DFT results

Within r2SCAN-L, BaCaAgAu₂ (space group I4̄m2, #119) (remark: doubtful: it includes the strain energy of another functional's geometry) is found to have a ΔHf of -0.63 eV atom⁻¹.
Within HSE06 hybrid DFT, Ta₂MoRh (space group P4/mmm, #123) is found to have an electronic DOS in a window of about ±0.2 eV centered on the Fermi energy of 0.543 states/eV per atom, an average Fermi velocity of 4.938 10⁵ m/s, a VRH shear modulus G of 89.59 GPa, a polycrystalline Young's modulus (Hill) of 240.4 GPa, an elastic stiffness coefficient c11 of 385.7 GPa and an elastic stiffness coefficient c12 of 213.4 GPa.
Ni₂Cl₅F₃ (space group Cm, #8) was studied in DFT (PBEsol) (remark: not the ground state; without LO-TO splitting), where its highest optical phonon frequency at Γ equals 584 cm⁻¹.
Within r2SCAN meta-GGA, Ag2NaInI4 (space group P2/m) is found to have a frequency of the lowest Γ-point optical mode (negative values denote imaginary frequencies) of 20.96 cm⁻¹, a one-third of the trace of the high-frequency dielectric tensor of 5.819 and a long-wavelength index of refraction (isotropic average) of 2.412.
Within SevenNet-l3i5 (machine-learned potential), Y₃NbO₇ (space group Cmcm, #63) is found to have a volume per atom of 13.5 Å3/atom.
Within PET-OMat-S (machine-learned potential), Sc₃RuLi₂ (space group P4/mmm, #123) is found to have a volume per atom of 20.5 Å3/atom.
KAcPH (space group P4/nmm, #129) was studied in DFT (PBEsol), where its bulk modulus B0 equals 47 GPa.
PtNi (space group R3̄m, #166) was studied in MEAM (force field), where its volume per atom equals 13.2 Å3/atom.